Simulation summary

formula; symmetry; system; functional; remark; result
zinc-blende GaAs; -; Si-O pair (SiGa–OAs), charge +1, spin 1/2, about C1 symmetry, nucleus: Ga with 4 As at 2.45 to 2.47 Å, 4.09 Å from the atom with the most spin; HSE06; "this charge is never the stable one; the isotropic part lacks core polarization"; "⁶⁹Ga A-tensor eigenvalue of least magnitude 101 MHz; intermediate-magnitude principal value of the ⁶⁹Ga hyperfine tensor 102 MHz; gallium-69 hyperfine parameter along the principal axis of strongest coupling 116 MHz"
CH3CH2I* → CH3CHI* + H* on Mo(110) precovered with 2.7 CH2CHCH2/nm²; -; lateral cell area: 1.12 nm²; harmonic transition-state theory on optB88-vdW//rev-vdW-DF2; "the same calculation in rev-vdW-DF2 missed its lab check on clean surfaces' barriers; the barrier may be too high, as the path starts above the reactants' lowest state; any barrier to entering the layer is left out; may be too fast, as any rise to the separated fragments isn't counted; a reactant or product has no intact minimum; further bonds break past the saddle"; log10 of the reactive sticking probability at 300 °C, assuming no blocking by the layer -0.9
F/Si(100)-(2×1) (1 ML, one F per dimer atom); -; "S atom (in F4S, which has no bond to the surface; bonded to 4 F) of reacted SF6 (split into F4S (with no bond to the surface) and 2 × F (on Si)), at a coverage of 0.85/nm²"; r2SCAN ΔSCF on r2SCAN+rVV10 geometries; "not checked against measurements; other products may be lower; less sure, as electrons probably drifted into a level that the hole pulls down; a charge-transfer final state, so the main line may lie higher"; "S 2p3/2 XPS peak shift in binding energy, referenced to S with 6 bonded F neighbours in SF6 vapour -4.58 eV; S 2p3/2 BE shift due to final-state effects, referenced to S with 6 bonded F neighbors in SF6 vapor -2.20 eV"
solid Zr(C8H14NO2)2(NEt2)2 (C8H14NO2 has SMILES COCCN=C(C)C=C(C)[O-]); -; molecular crystal, space group P21/c, Z = 4 in the primitive cell; r2SCAN+rVV10//rev-vdW-DF2; the same calculation in rev-vdW-DF2 missed its lab check on differences between like compounds; "E_sub (no ZPE or thermal corrections) 165.9 kJ/mol; ΔH_subl at 298 K (est., static energy less 2RT) 161.0 kJ/mol"
cubic Sc2O3; Ia-3, No. 206; B atom occupying an O lattice site (BO); HSE06; the host's gap may be too narrow; "(2+/0) thermodynamic transition level above the valence band edge 4.27 eV; (2+/0) thermodynamic transition level below the conduction band edge 1.44 eV"
monoclinic ZrO2; P21/c, No. 14; Nb-C pair (NbZr–CO), q = 0, S = 1/2, 4-fold coordinated O site with a mean Zr–O distance of 2.21 Å, approximate C1 symmetry; r2SCAN on HSE06 geometries; this charge is never the stable one; "total carbon spin population 0.68 electrons; total niobium spin population -0.01 electrons; total oxygen spin population 0.22 electrons; total zirconium spin population 0.11 electrons"
the reaction N2H4* → NH2NH* + H* on Ru(10-15) precovered with 2.4 Me-amd per nm²; -; 1.69 nm² cell, Me-amd: N,N'-dimethylacetamidinate; harmonic transition-state theory on optB88-vdW//rev-vdW-DF2; "the same calculation in rev-vdW-DF2 missed its lab check on clean surfaces' barriers; the barrier may be too high, as the path starts above the reactants' lowest state; any barrier to entering the layer is left out"; log10 of the reactive sticking probability at 300 °C, assuming no blocking by the layer 0.0
amorphous-phase GeSe2; -; one CH4 molecule, bottleneck of one cell, d(center–nearest atom) = 2.13 Å in the unperturbed host, guest–host d_min = 2.56 Å for H···Se; r2SCAN on r2SCAN+rVV10 geometries; "not checked against measurements; a learned potential made the glass"; "permeation energy barrier ΔE_perm (top of the easiest pathway through the glass, with the free gas as zero) 1.10 eV; migration energy Em (deepest site to the peak of the lowest-barrier path across the glass) 1.06 eV"